Computed values

Crystal & Space group & Method & Remark & Heat of formation [eV/atom] \\
\hline
CuCoZr4 & Cmmm & DFT-PBEsol & - & -0.17 \\
ordered Zn0.75Hg0.25S & P-43m & DFT-HSE06 & - & -0.78 \\
PtRh2Ti3 & P4/mmm & SCAN & doubtful: it includes the strain energy of another functional's geometry & -0.97 \\
InMg2 & I4/mmm & optB88-vdW & - & -0.02 \\
YSc2AlN4 & Pmmm & AM05 & doubtful: it includes the strain energy of another functional's geometry & -1.59 \\
InGeSbS & P3m1 & r2SCAN+rVV10 & - & -0.30 \\
ZrCu2Na2S4 & C2/m & SevenNet-0 (machine-learned potential) & - & -1.03 \\
Hg2CuBSe2S2 & Pmn21 & SevenNet-l3i5 (machine-learned potential) & - & -0.19 \\
Ga2Cu2CaLa & P-3m1 & DFT-r2SCAN & - & -0.42 \\
BaRu2GeP & I4mm & SCAN & - & -0.78 \\
Pd2AuCu & P4/mmm & DFT (LDA) & - & -0.08 \\
K2Mg2PSb & P4mm & DFT-PBEsol & - & -0.60 \\